Computed values

[r²SCAN+rVV10 with HSE06 band edges] hexagonal Sc2O2S (0001) on top of rhombohedral Bi2Se3 (0001): VBO (Sc2O2S relative to Bi2Se3) = -0.191 eV, CBO (Sc2O2S relative to Bi2Se3) = 2.83 eV
[r²SCAN+rVV10 with HSE06 band edges] orthorhombic Sr2PdO3 (101) on top of hexagonal MoSe2 (0001): VBO (Sr2PdO3 relative to MoSe2) = 0.158 eV, CBO (Sr2PdO3 relative to MoSe2) = 0.787 eV
[r²SCAN+rVV10 with HSE06 band edges] cubic BaTe (100) on top of triclinic CaGe2O5 (100): VBO (BaTe relative to CaGe2O5) = 3.12 eV, CBO (BaTe relative to CaGe2O5) = 0.499 eV
[r²SCAN+rVV10 with HSE06 band edges] orthorhombic Gd3GaO6 (110) on top of orthorhombic GeS (100), fit 2 (remark: 4f levels left out): VBO (Gd3GaO6 relative to GeS) = -2.72 eV, CBO (Gd3GaO6 relative to GeS) = 0.919 eV
[r²SCAN+rVV10 with HSE06 band edges] R3c BiFeO3(11-20) on P-4m2 Ga2AsP(100) [zincblende (110)]: VBO (BiFeO3 relative to Ga2AsP) = -2.09 eV, CBO (BiFeO3 relative to Ga2AsP) = -0.466 eV
[r²SCAN+rVV10 with HSE06 band edges] cubic BeS (110) on top of tetragonal Ba2OTe (001): VBO (BeS relative to Ba2OTe) = -1.33 eV, CBO (BeS relative to Ba2OTe) = 0.336 eV
[r²SCAN+rVV10 with HSE06 band edges] Fd-3m Gd2Ti2O7(100) on P2/c InNbO4(010) (remark: 4f levels left out): VBO (Gd2Ti2O7 relative to InNbO4) = -0.792 eV, CBO (Gd2Ti2O7 relative to InNbO4) = -1.17 eV
[r²SCAN+rVV10 with HSE06 band edges] monoclinic HfS3 (001) on top of zinc-blende AlSb (110): VBO (HfS3 relative to AlSb) = -0.733 eV, CBO (HfS3 relative to AlSb) = -0.349 eV